Computed values

## the second intermediate in the aqueous cleavage of the Si-N bond of Si(NH2)3-NHSiH3 (a cluster model of silicon nitride) by water, 3 further explicit waters, in pure water, associative path; at this point: adduct
ωB97M-V/SMD//B3LYP-D4 results
Wiberg bond order between the central Si and the leaving N: 0.38
IAO charge on the central Si atom: 1.73 e
IAO charge q(N) of the leaving atom: -0.93 e
Wiberg bond index of the newly formed Si–O bond: 0.73

## third intermediate in the aqueous cleavage of the Si-N bond of Si(OSiH3)2(NH2)-NHSiH3 (a cluster model of silicon oxynitride) by HF with H3O⁺, 3 further explicit waters, etchant at 1 mol/L, its parts already together, associative path; at this point: adduct
ωB97M-V/SMD//B3LYP-D4 results
Wiberg bond order between the central Si and the leaving N: 0.47
IAO charge on the central Si atom: 1.82 e
IAO charge q(N) of the leaving atom: -0.92 e
Wiberg bond index of the newly formed Si–F bond: 0.51

## Si(NH2)3–N(SiH3)2 in aqueous solution, unreacted, with the bond to be attacked shown as a dash
ωB97M-V/SMD//B3LYP-D4 results
Wiberg bond order between the central Si and the leaving N: 0.69
IAO charge on the central Si atom: 1.73 e
IAO charge q(N) of the leaving atom: -1.33 e
HOMO energy level (E_HOMO): -9.353 eV
E(LUMO) (may correspond to a diffuse state): 0.843 eV

## first intermediate in the aqueous cleavage of the Si-N bond of Si(NH2)2(OH)-N(SiH3)2 (a cluster model of silicon nitride) by acid hydrolysis with H3O⁺, 3 further explicit waters, etchant at 1 mol/L, associative path; at this point: adduct
ωB97M-V/SMD//B3LYP-D4 results
Wiberg bond order between the central Si and the leaving N: 0.69
IAO charge on the central Si atom: 1.76 e
IAO charge q(N) of the leaving atom: -1.34 e

## second intermediate in the aqueous cleavage of the Si-N bond of Si(NH2)3-NHSi(OH)3 (a cluster model of silicon nitride) by water, 3 further explicit waters, in pure water, associative path; at this point: adduct
ωB97M-V/SMD//B3LYP-D4 results
Wiberg bond order between the central Si and the leaving N: 0.43
IAO charge on the central Si atom: 1.73 e
IAO charge q(N) of the leaving atom: -0.96 e
Wiberg bond index of the newly formed Si–O bond: 0.71

## the second transition state in the aqueous cleavage of the Si-N bond of Si(OH)3-NHSiH3 (a cluster model of silicon nitride) by F⁻, 3 further explicit waters, etchant at 1 mol/L, associative path; at this point: H transfer
ωB97M-V/SMD//B3LYP-D4 results
Wiberg bond order between the central Si and the leaving N: 0.49
IAO charge on the central Si atom: 1.87 e
IAO charge q(N) of the leaving atom: -1.05 e

## first transition state in the aqueous cleavage of the Si-N bond of Si(OH)3-NH2 (a cluster model of silicon nitride) by F⁻, 2 further explicit waters, etchant at 1 mol/L, associative path; at this point: Si-F forms
ωB97M-V/SMD//B3LYP-D4 results
Wiberg bond order between the central Si and the leaving N: 0.74
IAO charge on the central Si atom: 1.88 e
IAO charge q(N) of the leaving atom: -1.02 e
bond order (Wiberg) of the nascent Si–F bond: 0.17

## fourth intermediate in the aqueous cleavage of the Si-N bond of Si(NH2)3-N(CH3)SiH3 (a cluster model of SiCN) by HF with H3O⁺, 3 further explicit waters, etchant at 1 mol/L, its parts already together, associative path; at this point: adduct
ωB97M-V/SMD//B3LYP-D4 results
Wiberg bond order between the central Si and the leaving N: 0.48
IAO charge on the central Si atom: 1.77 e
IAO charge q(N) of the leaving atom: -0.80 e

## second transition state in the aqueous cleavage of the Si-N bond of Si(OSi(OH)3)(OH)2-NHSiH3 (a cluster model of nitride with silica on it) by F⁻, 3 further explicit waters, etchant at 1 mol/L, associative path; at this point: 2 H transfers
ωB97M-V/SMD//B3LYP-D4 results
Wiberg bond order between the central Si and the leaving N: 0.50
IAO charge on the central Si atom: 1.88 e
IAO charge q(N) of the leaving atom: -1.04 e

## third transition state for NH3-assisted hydrolysis of the Si–N bond in the silicon nitride cluster model Si(NHSiH3)3-NH2 in aqueous solution, 3 further explicit waters, etchant at 1 mol/L, associative path; at this point: Si-N breaks
ωB97M-V/SMD//B3LYP-D4 results
Wiberg bond order between the central Si and the leaving N: 0.20
IAO charge on the central Si atom: 1.73 e
IAO charge q(N) of the leaving atom: -0.80 e

## first intermediate in the aqueous cleavage of the Si-N bond of Si(NH2)2(OH)-NHSiH3 (a cluster model of silicon nitride) by HF with H3O⁺, 3 further explicit waters, etchant at 1 mol/L, its parts already together, associative path; at this point: adduct
ωB97M-V/SMD//B3LYP-D4 results
Wiberg bond order between the central Si and the leaving N: 0.78
IAO charge on the central Si atom: 1.80 e
IAO charge q(N) of the leaving atom: -1.18 e
Wiberg bond index of the newly formed Si–F bond: 0.44

## fifth intermediate in the aqueous cleavage of the Si-N bond of Si(NHSiH3)(NH2)2-NHSiH3 (a cluster model of silicon nitride) by water (helped by H3PO4), 3 further explicit waters, etchant at 1 mol/L, associative path; at this point: adduct
ωB97M-V/SMD//B3LYP-D4 results
Wiberg bond order between the central Si and the leaving N: 0.42
IAO charge on the central Si atom: 1.74 e
IAO charge q(N) of the leaving atom: -0.92 e
Wiberg bond index of the newly formed Si–O bond: 0.76

## second intermediate (INT2) in Si-N bond cleavage by OH⁻(aq) in silicon nitride represented by the cluster Si(OH)3-NHSi(OH)3, 3 further explicit waters, etchant at 1 mol/L, associative path; at this point: adduct
ωB97M-V/SMD//B3LYP-D4 results
Wiberg bond order between the central Si and the leaving N: 0.37
IAO charge on the central Si atom: 1.86 e
IAO charge q(N) of the leaving atom: -0.97 e

## first transition state in the aqueous cleavage of the Si-N bond of Si(NHSiH3)(NH2)2-NHSiH3 (a cluster model of silicon nitride) by F⁻, 3 further explicit waters, etchant at 1 mol/L, associative path; at this point: Si-F forms
ωB97M-V/SMD//B3LYP-D4 results
Wiberg bond order between the central Si and the leaving N: 0.67
IAO charge on the central Si atom: 1.72 e
IAO charge q(N) of the leaving atom: -1.19 e
bond order (Wiberg) of the nascent Si–F bond: 0.20

## second intermediate in the aqueous cleavage of the Si-N bond of Si(NH2)2-NH in the ring Si(NH2)2NH(SiH2NH)2 (a cluster model of silicon nitride) by water, 3 further explicit waters, in pure water, associative path; at this point: adduct
ωB97M-V/SMD//B3LYP-D4 results
Wiberg bond order between the central Si and the leaving N: 0.42
IAO charge on the central Si atom: 1.74 e
IAO charge q(N) of the leaving atom: -0.96 e
Wiberg bond index of the newly formed Si–O bond: 0.80

## first transition state in the aqueous cleavage of the Si-N bond of Si(NHSiH3)(OH)2-NHSiH3 (a cluster model of silicon nitride) by F⁻, 3 further explicit waters, etchant at 1 mol/L, associative path; at this point: Si-F forms
ωB97M-V/SMD//B3LYP-D4 results
Wiberg bond order between the central Si and the leaving N: 0.76
IAO charge on the central Si atom: 1.82 e
IAO charge q(N) of the leaving atom: -1.19 e
bond order (Wiberg) of the nascent Si–F bond: 0.16

## sixth intermediate in the aqueous cleavage of the Si-N bond of Si(NH2)F2-NHSiH3 (a cluster model of silicon nitride) by water (helped by H3PO4), 3 further explicit waters, etchant at 1 mol/L, associative path; at this point: adduct
ωB97M-V/SMD//B3LYP-D4 results
Wiberg bond order between the central Si and the leaving N: 0.46
IAO charge on the central Si atom: 1.88 e
IAO charge q(N) of the leaving atom: -0.92 e

## the fifth intermediate in the aqueous cleavage of the Si-N bond of Si(NH2)3-N(CH3)SiH3 (a cluster model of SiCN) by water (helped by H3PO4), 3 further explicit waters, etchant at 1 mol/L, associative path; at this point: adduct
ωB97M-V/SMD//B3LYP-D4 results
Wiberg bond order between the central Si and the leaving N: 0.65
IAO charge on the central Si atom: 1.72 e
IAO charge q(N) of the leaving atom: -1.01 e

## the sixth transition state in the aqueous cleavage of the Si-N bond of Si(NH2)2F-N(SiH3)2 (a cluster model of silicon nitride) by water, 3 further explicit waters, in pure water, associative path; at this point: H transfer
ωB97M-V/SMD//B3LYP-D4 results
Wiberg bond order between the central Si and the leaving N: 0.40
IAO charge on the central Si atom: 1.79 e
IAO charge q(N) of the leaving atom: -1.09 e

## third transition state in the aqueous cleavage of the Si-N bond of Si(NH2)2F-NHSiH3 (a cluster model of silicon nitride) by water, 3 further explicit waters, in pure water, associative path; at this point: H transfer
ωB97M-V/SMD//B3LYP-D4 results
Wiberg bond order between the central Si and the leaving N: 0.54
IAO charge on the central Si atom: 1.81 e
IAO charge q(N) of the leaving atom: -1.04 e

## the first transition state in the aqueous cleavage of the Si-N bond of Si(OH)3-N(SiH3)2 (a cluster model of silicon nitride) by H2F3⁻, 3 further explicit waters, etchant at 1 mol/L, associative path; at this point: Si-F forms
ωB97M-V/SMD//B3LYP-D4 results
Wiberg bond order between the central Si and the leaving N: 0.73
IAO charge on the central Si atom: 1.86 e
IAO charge q(N) of the leaving atom: -1.34 e
bond order (Wiberg) of the nascent Si–F bond: 0.19

## second intermediate in the aqueous cleavage of the Si-N bond of Si(OH)3-NHSiH3 (a cluster model of silicon nitride) by HO2⁻ (keeping its O-O bond), 3 further explicit waters, etchant at 1 mol/L, associative path; at this point: adduct
ωB97M-V/SMD//B3LYP-D4 results
Wiberg bond order between the central Si and the leaving N: 0.36
IAO charge on the central Si atom: 1.84 e
IAO charge q(N) of the leaving atom: -0.94 e

## fifth intermediate in the aqueous cleavage of the Si-N bond of Si(NH2)3-NHSiH3 (a cluster model of silicon nitride) by HF with H3PO4, 3 further explicit waters, etchant at 1 mol/L, its parts already together, associative path; at this point: adduct
ωB97M-V/SMD//B3LYP-D4 results
Wiberg bond order between the central Si and the leaving N: 0.48
IAO charge on the central Si atom: 1.78 e
IAO charge q(N) of the leaving atom: -0.94 e

## first transition state in the aqueous cleavage of the Si-N bond of Si(NH2)2-NH in the ring Si(NH2)2NH(SiH2NH)2 (a cluster model of silicon nitride) by F⁻, 3 further explicit waters, etchant at 1 mol/L, associative path; at this point: Si-F forms
ωB97M-V/SMD//B3LYP-D4 results
Wiberg bond order between the central Si and the leaving N: 0.67
IAO charge on the central Si atom: 1.71 e
IAO charge q(N) of the leaving atom: -1.19 e
bond order (Wiberg) of the nascent Si–F bond: 0.21